Calculated properties

[PET-MAD-S 1.6 (machine-learned potential)] Be2TeSe in #115: mixing energy relative to BeTe and BeSe in the F-43m structure = 37.21 meV atom⁻¹